[rev-vdW-DF2] the reaction Ta(NH2)(HI)I4* → Ta(NH2)I4* + HI* on N-terminated ε-TaN(10-11) (remark: further bonds break past the saddle): d_TS(Ta-I), breaking bond = 2.89 Å, ν‡ (magnitude of the imaginary frequency, fixed slab) = 30 1/cm, Bader charge on the adsorbate in the transition state (net) = -0.97 e, zero-point energy correction to the forward activation energy = -0.02 eV